First-principles data

crystal & space group & case & lab value & functional & result \\
\hline
Cs2TeSeS & Cc, no. 9 & - & - & r²SCAN+rVV10 & mean atomic volume 37.0 A^3/atom \\
K4BeP2 & R-3m & - & - & Boltzmann equation in r²SCAN+rVV10 & direction-averaged lattice thermal conductivity κ$_{L}$ at 300 K from dispersion-corrected r2SCAN 1.66 W/m·K \\
SrHfO3 & Cmcm & - & - & DFT (PBE) & magnetic moment per atom 0.00 μB per atom \\
Sc$_{2}$SeSI$_{2}$ & No. 25 & - & - & HSE06 hybrid DFT & computed smallest direct gap 2.36 eV \\
SrLi$_{2}$SiS$_{4}$ & No. 121 & - & - & r2SCAN meta-GGA & optical permittivity ε$_{opt}$ 4.30; lowest zone-center optical phonon frequency 113 1/cm; highest phonon frequency at Γ with the non-analytical term correction 561 1/cm; average polar-mode frequency ⟨ω⟩ 166 1/cm \\
PbBrF & P4/nmm & - & - & HSE06 hybrid DFT & computed E$_{g}$ 3.50 eV \\
H$_{4}$F$_{5}$Cl & No. 8 & - & - & r²SCAN+D4, harmonic & lowest optical phonon frequency ω$_{opt}$(Γ) in r2SCAN (< 0 if imaginary) 51 1/cm; highest optical phonon frequency at the Gamma point calculated with r2SCAN without LO/TO splitting 3311 1/cm; lowest phonon frequency at cell-doubling wave vectors from r2SCAN (negative values denote imaginary modes) 11 1/cm; frequency of the most unstable phonon mode from r2SCAN (negative, or 0 if all modes are stable) 0 1/cm; r²SCAN maximum phonon frequency ω$_{max}$ 3355 1/cm; average phonon frequency (r2SCAN) 757 1/cm \\
NaSr2Pt2 & Immm & - & - & r2SCAN meta-GGA & computed E$_{g}$ 0.00 eV \\
half-Heusler IrTiSb & - & - & - & r2SCAN meta-GGA & static ε$_{r}$ 24.3 \\
CaB$_{4}$O$_{7}$ (calcium tetraborate) & No. 148 & - & - & HSE06 hybrid DFT & computed E$_{g}$ 7.01 eV \\
TiGe$_{2}$ (titanium digermanide) & No. 63 & - & TiGe2 (TiSi2 type, Fddd): density 6.69 g/cm³ (X-ray) & r2SCAN meta-GGA & crystallographic density D$_{x}$ 6.66 g/cm3; ΔE vs. competing phases 38 meV/atom; cohesive energy per atom 4.54 eV per atom; DOS at the Fermi level 0.26 per eV per atom \\
CsCl-type PdCa & No. 221 & compare: structure & - & RPBE against the same structure & RPBE energy relative to the lower-energy structure reported for its trial 10 meV/atom \\
NaLi$_{3}$B$_{4}$F$_{16}$ & No. 10 & - & - & r2SCAN meta-GGA & optical permittivity ε$_{opt}$ 1.79; frequency of the lowest-lying optical mode 60 1/cm; highest phonon frequency at Γ with the non-analytical term correction 1205 1/cm; polar coupling factor 1/ε(∞) − 1/ε(0) 0.388 \\
BeOHF & No. 31 & - & - & r2SCAN meta-GGA & magnetic moment per atom 0.00 μB per atom \\
ScTlTe$_{2}$ & No. 166 & - & - & r²SCAN, of the electrons alone & refractive index anisotropy (Δn) 0.116; refraction index 3.323 \\
InRh$_{3}$Sc$_{2}$ & No. 123 & - & - & r2SCAN meta-GGA & magnetic moment per atom 0.00 μB per atom \\
NaSnBr3 & P63, hexagonal & - & - & r²SCAN+rVV10 & crystallographic density D$_{x}$ 4.00 g/cm3; cohesive energy per atom 2.98 eV per atom \\
AlIn$_{3}$Se$_{6}$ & No. 8 & - & - & GW (G₀W₀@r²SCAN) & computed E$_{g}$ 2.09 eV \\
Li$_{2}$O$_{2}$ (lithium peroxide) & No. 189 & - & - & r²SCAN, of the electrons alone, at long wavelengths & refraction index 1.655; refractive index anisotropy (Δn) 0.306 \\
Pt$_{2}$SrB$_{2}$C & No. 139 & - & - & derived from r²SCAN and from Eliashberg theory (on PBEsol's linear response) & superconducting thermodynamic critical field B$_{c}$ at T = 0 K 0 mT \\
InTl$_{2}$Ca & No. 123 & - & - & r2SCAN meta-GGA & crystallographic density D$_{x}$ 8.56 g/cm3; ΔE vs. competing phases 49 meV/atom; cohesive energy per atom 2.48 eV per atom; DOS at the Fermi level 0.47 per eV per atom \\
Sn$_{4}$Rh$_{4}$Sr$_{3}$ & No. 217 & - & - & phonons alone in PBEsol, at 300 K & electron MFP at 300 K 5.2 nm \\
BaY2Bi4Te2 & P4mm & - & - & r2SCAN meta-GGA & solar absorptance of a flat surface 42 %; localized surface plasmon resonance quality factor −ε$_{1}$/ε$_{2}$ at 633 nm 0.00; reflectivity R(λ = 633 nm) 51 %; luminous transmittance in daylight (10 nm film) 52 % \\
MgRuSb & P4/nmm & - & - & r2SCAN meta-GGA & crystallographic density D$_{x}$ 7.00 g/cm3; ΔE vs. competing phases -29 meV/atom; cohesive energy per atom 3.88 eV per atom; DOS at the Fermi level 0.61 per eV per atom \\